Ga2Al5As4Sb3 in R3m / vdW-DF2 (remark: doubtful: it includes the strain energy of another functional's geometry) / formation energy per atom -0.38 eV per atom
InGa2AlP4 in P-42m / PBEsol / volume 21.4 Å^3/atom
Mn4HgO5 in I4/m, on the lattice of Cd4HgO5 / PBEsol / electronic density of states near the Fermi level (within about 0.2 eV) 0.438 states/eV per atom / spin polarisation of the electronic states near the Fermi level 86.83 % / highest spin moment of any atom 4.209 μ_B
Ga8Se5S3 in P3m1 / GW (G0W0@r²SCAN) / theoretical band-gap energy 2.35 eV
Hf3Ta2AlC2 in P3m1 / HSE06 (remark: doubtful: it includes the strain energy of another functional's geometry) / formation energy per atom -0.58 eV per atom
Ru6PtNi2 in P-3m1 / PBEsol / electronic density of states near the Fermi level (within about 0.2 eV) 1.266 states/eV per atom
ZrSn2Se6 in P-3m1 / rev-vdW-DF2 / average electron effective mass 0.42 m₀
LaAlGeN2O2 in P3m1 / PBEsol / volume 14.4 Å^3/atom
Al4NP2Sb in P1 / AM05 (remark: doubtful: it includes the strain energy of another functional's geometry) / E − E(Pm order, 46% unlike pairs) 0.008 meV atom⁻¹
C4H5BrClN3 in P-1, biaxially strained by +4.5% in the (001) plane, cell otherwise fixed / HSE06+D3 / theoretical E_g (direct) 3.729 eV / harmonic mean of the directional hole effective masses 2.970 m₀ / strain-induced change in total energy 2.087 meV atom⁻¹ / average in-plane stress (σ_xx + σ_yy)/2 (tensile > 0) 0.777 GPa
Mg6MnAs2 in P-62m, uniaxial [0001] strain of +1.5%, laterally clamped / LDA / electronic density of states near the Fermi level (within about 0.2 eV) 0.654 states/eV per atom / spin polarisation of the electronic states near the Fermi level -47.79 % / highest spin moment of any atom 3.270 μ_B
FeIr4Mg3 in P4/mmm / HSE06 / stiffness matrix element C13 129.6 GPa / stiffness matrix element C33 266.6 GPa / stiffness matrix element C44 116.8 GPa / highest spin moment of any atom 3.703 μ_B / Poisson's ratio from the Hill-averaged bulk and shear moduli 0.274 / polycrystalline longitudinal sound velocity 4.853 km/s